DFT results

crystal; space group; method; elastic constant C44 [GPa]; Poisson's ratio (Hill average); longitudinal speed of sound in a polycrystal [km/s]; transverse speed of sound in a polycrystal [km/s]; elastic Debye temperature [K]; experimental value
rock-salt LaS; Fm-3m; DFT-PBEsol; 23.08; 0.293; 5.060; 2.738; 313.2; Debye temperature = 276 K (NaCl type, calorimetric, from specific heat at helium temperatures)